{"formula": "pristine CoSi2(111) terminated by a complete Si–Co–Si triple layer", "case": "surface Co atom (bonded to 7 Si, and to O of the adsorbate; 0.7 Å below the adsorbate-free surface's top heavy atom) beside intact adsorbed HCHO, adsorbed at an areal density of 0.91/nm²", "xc": "r2SCAN on r2SCAN+rVV10 geometries", "Bader charge of Co (ground state) [e]": -0.84, "Bader charge of Co (with the core hole, counting its charge) [e]": -0.59}
{"formula": "silicon", "case": "(C_i–C_Si) defect complex, charge 0, spin 1, about D2d symmetry, nucleus: Si with 4 Si at 2.35 to 2.36 Å, 7.22 Å from the atom with the most spin, mean of 8 alike", "xc": "HSE06", "remark": "the isotropic part lacks core polarization", "principal ²⁹Si hyperfine value (smallest in size) [MHz]": -2.91, "principal ²⁹Si hyperfine value (middle in size) [MHz]": -3.05, "principal ²⁹Si hyperfine value (largest in size) [MHz]": -3.88}